DFT results

HfSnSSe3 (Pm, #6) was studied in rVV10, where its wavenumber of the lowest-lying optical phonon at the Brillouin zone centre (negative if imaginary) equals 41.60 cm-1. Ta2Mo5 (R-3m) was studied in MACE-MPA-0 (machine-learned potential), where its wavenumber of the lowest-lying optical phonon at the Brillouin zone centre (negative if imaginary) equals 140.3 cm-1. SnGe3S2Se2 (R3m, #160) was studied in PET-OMat-S (machine-learned potential), where its wavenumber of the lowest-lying optical phonon at the Brillouin zone centre (negative if imaginary) equals 41.74 cm-1. Within MACE-MPA-0 (machine-learned potential), TiNb3C3 (R3m, #160) is found to have a wavenumber of the lowest-lying optical phonon at the Brillouin zone centre (negative if imaginary) of 92.23 cm-1.